* monoclinic SnGeBi4Se8 [Cm, no. 8]: HSEsol calculated VBM–CBM gap 0.2 eV
* CrP2, (100) film, about 7 Å thick, with W for the outermost Cr: WC calculated VBM–CBM gap 0.0 eV
* Ag3MnF7, (010) film, about 11 Å thick (on the ordered crystal's own axes), with Na for the outermost Ag: DFT-HSE06 calculated VBM–CBM gap 2.3 eV
* monoclinic Al4AsPSb2 [C2, no. 5]: DSH calculated VBM–CBM gap 1.8 eV
* monoclinic SbVO4(001) surface [P21/c, no. 14], film 10.3 angstroms in thickness: WC (remark: not the ground state) calculated VBM–CBM gap 0.0 eV
* orthorhombic MoWVGe6(100) surface [Fmm2, no. 42], film 7.0 angstroms in thickness: WC calculated VBM–CBM gap 0.0 eV
* rhombohedral InHf2C(11-20) surface [R3m, no. 160], film 4.9 angstroms in thickness: DFT-HSE06 calculated VBM–CBM gap 0.0 eV [experiment: bulk InHf2C (211 MAX phase, P63/mmc): band gap 0 eV (a metal, no gap)]
* hexagonal Au2Sr2PAs(11-20) surface [P-6m2, no. 187], film 4.4 angstroms in thickness: DFT-HSE06 calculated VBM–CBM gap 1.3 eV
* CeSbTe, (001) film, about 9 Å thick, with S for the outermost Te: DFT-HSE06 (remark: doubtful) calculated VBM–CBM gap 0.4 eV
* Ca4BiSb3O14 [C2/m]: DFT-HSE06 calculated VBM–CBM gap 2.8 eV
* hexagonal Mo2TaC [P63/mmc, no. 194]: optB88-vdW calculated VBM–CBM gap 0.0 eV
* cubic SnPdScLi(110) surface [F-43m, no. 216], film 6.8 angstroms in thickness: DFT-HSE06 calculated VBM–CBM gap 0.0 eV